DFT results

* adlayer of atomic Mo on Mo/Si-terminated tetragonal MoSi2(110), supercell area of 1.25 nm²: r2SCAN+rVV10//rev-vdW-DF2 (remark: not checked against measurements; lies above a mixture of thinner and denser layers in rev-vdW-DF2) average formation energy per adsorbate at a coverage of 3.2 nm⁻², relative to bulk Mo 1.39 eV, average formation energy per adsorbate at a coverage of 5.6 nm⁻², relative to bulk Mo 1.28 eV, average formation energy per adsorbate at a coverage of 7.2 nm⁻², relative to bulk Mo 1.15 eV, average formation energy per adsorbate at a coverage of 8.8 nm⁻², relative to bulk Mo 1.13 eV, average formation energy per adsorbate at a coverage of 11.2 nm⁻², relative to bulk Mo 0.97 eV, average formation energy per adsorbate at a coverage of 12.8 nm⁻², relative to bulk Mo 0.91 eV
* single Au adatom on a suspended Sb monolayer with the buckled hexagonal structure: rev-vdW-DF2 stable charge state at midgap Fermi level 0.00 e
* gaseous SiH(CF3)⁺, doublet, cation of: hydrido(trifluoromethyl)silicon: ωB97X-D3(BJ) Hirshfeld partial charge on silicon 0.82 e, Hirshfeld partial charge on hydrogen 0.04 e, q_Hirshfeld(CF3) 0.14 e, Hirshfeld spin population ρ_spin(Si) 0.72, Hirshfeld spin population ρ_spin(H) 0.08, Hirshfeld spin on the CF3 fragment 0.20
* the gas-phase dissociative electron attachment e⁻ + Co(SiCl3)(CO) → Co(CO)⁻ + SiCl3: r2SCAN-D4//ωB97X-D3(BJ) (remark: not checked against measurements) reaction threshold energy from thermochemistry at 0 K 1.75 eV
* the gas-phase ligand exchange VOCl3 + AlH3 → VH(O)Cl2 + AlH2Cl: ωB97X-D3(BJ) 298 K reaction entropy at 1 bar 28.8 J/(mol K), zero-point energy difference (products minus reactants) 3.2 kJ mol⁻¹
* InGaZnO4 (indium gallium zinc oxide) (P2/m, No. 10), aluminum-on-zinc substitution adjacent to a vacant indium site, Ga and Zn ordered in rows, charge -1, spin 1/2, on the In site with 6 O at a mean 2.19 Å, about Cs symmetry, nucleus: In with 6 O at 2.10 to 2.28 Å, 2.22 Å from the atom with the most spin, mean of 2 alike: r2SCAN on HSE06 geometries ¹¹⁵In nuclear quadrupole coupling constant 140 MHz, Voronoi spin population of the atom -0.006 electrons
* a free-standing (100) film of 6 cation layers cut from polar orthorhombic (Pca21) ZrO2, polar axis c, 1×2 cell, bare, doped with 2 N for O and 1 O vacancy per 51 Å² cell, dopants in the second cation layer: r2SCAN on r2SCAN+rVV10 geometries (remark: the same calculation in r2SCAN+rVV10 missed its lab check; the doped film is only metastable; the doped film is only metastable with the dopants in the middle) dopant segregation energy with respect to the film centre (negative if favourable) -0.208 eV per N
* diamond cubic Si (Fd-3m), Zn on Si's site, charge -1, spin 1/2, about Cs symmetry, nucleus: Si with 3 Si at 2.33 to 2.36 Å and 1 Zn at 2.36 Å, 3.87 Å from the atom with the most spin, mean of 2 alike: PBEsol on HSE06 geometries Voronoi spin population of the atom 0.034 electrons